Task: estimate the r²SCAN+rVV10 result for the rhombohedral Sb2TeSe2(0001)/cubic InP(111)A interface, lattice match 2.
Answer: work of interfacial separation 0.405 J m⁻², shortest interfacial contact distance 3.20 angstrom and interfacial dipole energy -0.401 eV

Task: estimate the r²SCAN+rVV10 result for the fluorite ThO2(110)/tetragonal Ba2ZnN2(001) interface, lattice match 3.
Answer: work of interfacial separation 1.02 J m⁻², shortest interfacial contact distance 2.35 angstrom and interfacial dipole energy 1.80 eV